Calculated properties

When HfCrIr2 in P4/mmm is calculated with r2SCAN, the reflectance trough wavelength is 500 nm and the reflectivity at the dip wavelength is 47 %.
When LaCuZnIn in F-43m, No. 216 is calculated with r2SCAN, the reflectance trough wavelength is 410 nm and the reflectivity at the dip wavelength is 43 %.